DFT results

| compound | symmetry | theory | remark | ΔEf [eV per atom] |
|---|---|---|---|---|
| HfSSe | No. 156 | PBE+D3(BJ) | - | -1.52 |
| BiIn₃Pd₈ | No. 187 | GGA-PBE | - | -0.39 |
| AlGaNSb | No. 25 | revPBE | doubtful: it includes the strain energy of another functional's geometry | -0.04 |
| NiPtSi₂ | No. 31 | WC | - | -0.61 |
| B2AlN3 | Cm | revPBE | doubtful: it includes the strain energy of another functional's geometry | -1.00 |
| Au₃CoCu₂Sn₆ | No. 164 | r²SCAN | - | -0.04 |
| CN₂Ta₆ | No. 149 | r²SCAN | - | -0.94 |
| CaPbSe₂ | No. 123 | GGA-PBE | - | -1.29 |